We ran DFT-r2SCAN on a slab cut parallel to the (010) plane of Cu1 Te1 Y2 (~11 Å thick, indexed on the ordered crystal's axes, outermost Te replaced by Se) and found that its workfunction is 3.2 eV.

We ran DFT-PBEsol on tetragonal Cu2 Mn1 S4 Si1(100) (space group I4̄2m) (13.2 Å thick film) and found that its workfunction is 6.1 eV.

We ran r²SCAN+rVV10 on monoclinic Au1 Mn1 O3(100) (space group P2₁/m) (17.8 Å thick film) (remark: not the ground state) and found that its workfunction is 5.7 eV.

We ran DFT-PBEsol on orthorhombic As1 Co1 Ti1(010) (space group Pnma) (5.5 Å thick film) and found that its workfunction is 4.4 eV.